DFT results

HfS2Br2 (space group P-1) | rVV10 | bulk modulus 25 GPa
Zn$_{2}$BeGe$_{3}$As$_{6}$ (space group C2, monoclinic) | DFT (r2SCAN) | density 5.184 g/cm³ | mean distance to the nearest neighbour 2.357 Å | lattice constant a 12.43 Å | lattice constant b 5.569 Å | lattice constant c 7.871 Å | β of the conventional cell 108.4 °
NiPtMoV (space group Pmmm, orthorhombic) | DFT (LDA) | formation energy -0.31 eV per atom
ordered CaLaAgSe$_{0.5}$S$_{2.5}$ (space group Cm, monoclinic) | MS1 | hole mass (harmonic mean over directions) 0.482 m_e